Computed values

| compound | symmetry | case | theory | remark | result |
|---|---|---|---|---|---|
| gas-phase dissociative ionization e⁻ + Nb(iPr)Cl4 → Nb(iPr)Cl3⁺ + Cl + 2 e⁻ | - | - | B2GP-PLYP-D3(BJ)//ωB97X-D3(BJ) | not checked against measurements | thermochemical threshold at 0 K 10.25 eV |
| wurtzite GaN | P6_3mc | sulfur-vacancy pair (S_N–V_Ga), charge 0, spin 1, about C1 symmetry, nucleus: Ga with 4 N at 1.93 to 1.96 Å, 1.93 Å from the atom with the most spin, the lower in isotropic coupling's size of 2 such | HSE06 | the isotropic part lacks core polarization | principal value of A(⁶⁹Ga) closest to zero -48.7 MHz; intermediate-magnitude principal value of the ⁶⁹Ga hyperfine tensor -50.5 MHz; ⁶⁹Ga principal hyperfine coupling constant (largest in magnitude) -51.0 MHz |
| Zr in place of one Ni atom 3.4 Å below the ferromagnetic Ni(100) surface | - | - | r2SCAN+rVV10 on rescaled rev-vdW-DF2 geometries | the same calculation in rev-vdW-DF2 missed its lab check on pure metals | formation energy of substitutional Zr on the Ni site, referenced to solid Zr and ferromagnetic solid Ni -0.46 eV; energy of the impurity at this site relative to the same kind of site 5.2 Å deep (negative means more stable here) 0.04 eV |
| amorphous In-Ga oxide (In:Ga = 3:1) | - | O atom (bonded to 2 In and 1 Ga; 2.73 Å from the defect) at two interstitial H from a split H2 (charge 0; as one H on metal and a hydroxyl; the metals nearest to either H are In at 1.9 Å, In at 2.4 Å, Ga at 2.4 Å, In at 2.5 Å and In at 2.9 Å) | LAK on r2SCAN geometries | such values missed their lab check; a learned potential made the glass | NQCC C_Q for ¹⁷O 4.37 MHz |
| regular Si-O bond in the near-interface region of SiO2 on the (001) surface of Si0.75Ge0.25 strained to Si | - | 0.8 Å into the amorphous SiO2 from interface 1, total charge 0, reaction: Si-O + NH3 → Si-NH2 + H-O | HSE06 + transition-state theory with a kT/h prefactor | one path at one site in one model; the bonds that change differ from those named; may include a change elsewhere in the stack; not checked against measurements | log10 of the zero-point-energy-corrected forward reaction frequency in Hz (s⁻¹) at 125 °C -16.6; log10 of the zero-point-energy-corrected forward reaction frequency in Hz (s⁻¹) at 400 °C -4.3; log10 of the ZPE-corrected reverse rate constant in s⁻¹ at 125 °C 9.0; log10 of the ZPE-corrected reverse rate constant in s⁻¹ at 400 °C 10.8 |
| anatase-type TiO2 with Ti-site co-doping by 2 Zn and 4 Sb per 12 formula units | - | lowest arrangement found, stress-free, space group Cc, the ideal anatase cell's axes a ≤ b | LDA | not checked against measurements; includes local shifts around the defects | mean polar off-centring of titanium along the a axis 0.000 Å; site-averaged Ti polar displacement δb 0.002 Å; mean polar displacement Δ_Ti along c 0.016 Å; P_ionic from formal oxidation states 2.1 μC cm⁻² |
| ScAl | Pm-3m | substitutional cadmium on the scandium site | optB86b-vdW on r2SCAN geometries | not checked against measurements | defect formation energy of dissolved Cd, chemical potentials fixed by bulk Cd and bulk Sc 1.21 eV |
| Si0.5Ge0.5 grown pseudomorphically on Si(001) | - | Ge atom (bonded to 3 Si at 2.42 to 2.49 Å; 2.0 Å from the defect's centre; 0.8 Å into the Si0.5Ge0.5 from the interface) at a Si vacancy (charge -1; spin moment 1 μB; 2.1 Å into the Si0.5Ge0.5 from the interface) in a stack | HSE06 ΔSCF | atoms' shifts narrowly missed their lab check; one small model of the interface; the mean of any spin-split line | Ge 2p CLS vs. the mean BE in the defect-free Si0.5Ge0.5 interior -0.89 eV |
| O/Ru(0001) at θ = 1/4 ML, hcp hollow sites, (2×2) | - | band of the bend of CH bonded to two C and Ru (mixed with the skeletal bend at CH bonded to two C and Ru; the 7th highest in wavenumber of 7 such; 10 modes per cell) at the reacting site after the step RuCp2 → Ru(C5H5)* + C5H5*, 1.0 nm² cell | PBEsol | not checked against measurements; the product may have lower forms | integrated IR absorption intensity per cell, polarised along the surface normal 26 km/mol |
| sphalerite-structure ZnO:(Li,Y) with 4.17 at.% Li and 4.17 at.% Y relative to all cations | - | stress-free, one quasi-random Zn44Li2Y2O48 cell | r2SCAN | not checked against measurements | a-axis lattice parameter 4.574 Å |
| amorphous Ga-Zn-O with Ga:Zn = 1:1 | - | Ga atom (bonded to 4 O; 3.23 Å from the defect) at an O vacancy holding one H (charge +1; as H on metal; the missing O was bonded to 2 Ga and 1 Zn; nearest metals Ga at 1.6 Å, Ga at 2.0 Å, Zn at 2.5 Å, Zn at 3.1 Å and Zn at 3.3 Å) | LAK on r2SCAN geometries | such values missed their lab check; a learned potential made the glass | ⁷¹Ga quadrupole coupling constant (C_Q) 17.3 MHz |
| non-crystalline In–Ga–Zn oxide with [In]:[Ga]:[Zn] = 2:3:1 | - | Ga atom (bonded to 4 O; 3.43 Å from the defect) at an O vacancy holding two H (charge +2; as one H on metal and a hydroxyl; the missing O was bonded to 1 In, 2 Ga and 1 Zn; nearest metals Ga at 1.8 Å, Ga at 2.3 Å, In at 2.4 Å, Zn at 2.8 Å and Ga at 3.4 Å) | HSE06 on r2SCAN geometries | such values missed their lab check; a learned potential made the glass | ⁷¹Ga quadrupole coupling constant (C_Q) -13.5 MHz |
| NiSi2 | Fm-3m | Ir migration by the vacancy mechanism, starting from Ir on Si's site and a vacancy of Si, whose lowest pair has Ir moved to Ni's site, rich limits set by the pure elements or spontaneous vacancies, ignoring other compounds | r2SCAN | this method missed its lab check; may not be converged with the cell's size; an upper bound; diffusion in real samples may be far faster | diffusion activation energy at the equilibrium vacancy concentration under Ni-rich conditions 1.63 eV; diffusion activation energy at the equilibrium vacancy concentration under Si-rich conditions 1.80 eV |
| near-interface V_Al, Si3N4 on the polar faces of Al0.25Ga0.75N | - | 3.2 Å into the Al0.25Ga0.75N from interface 1, the metal face, (0001), of Al0.25Ga0.75N against Si3N4, at a site bonded to 4 N | HSE06 | one site in one model; the defect moves or rebonds away from this site; this method missed its lab check | A_iso(14N) of the atom with the highest spin population, q = -2 36.8 MHz |
| Zn4SeS3 | P-43m | Mo on Zn's site, an ordered alloy | DD-RSH-CAM | less sure for a partly filled d or f shell | ε(2+/+) − Ev 1.27 eV; Ec − ε(2+/+) 2.44 eV; ε(+/0) − Ev 2.10 eV; Ec − ε(+/0) 1.60 eV; ε(0/−) − Ev 3.04 eV; Ec − ε(0/−) 0.67 eV |
| clean (100)-oriented TiN surface | - | surface Ti atom (bonded to 5 N, and to N of the adsorbate; level with the adsorbate-free surface's top heavy atom) beside intact adsorbed Sn(NMe2)4, coverage 0.86 per nm² | PBEsol ΔSCF on r2SCAN+rVV10 geometries | its lab check passed, but had no case like this; at best metastable, as a reacted form is lower | titanium 2p3/2 core-electron binding energy shift (ΔCEBE) from the same level in the substrate 0.17 eV |